Calculated properties

Calculations on Pt2Pd2Ni5 in C2/m with hybrid DFT (HSE06) yield a mean density of states in a window of roughly ±0.2 eV centred on E_F of 0.298 states/eV per atom, a spin polarisation near the Fermi level of -29.68 % and a maximum local spin moment of 1.282 Bohr magnetons.
Calculations on the (100) surface of SrPdAl3 in I4mm (6.5 Å film) with DFT (r2SCAN) yield an average nearest-neighbour interatomic distance of 2.659 Å, a z_max − z_min of the slab's atomic positions of 4.592 Å and a smallest interatomic separation of 2.427 Å.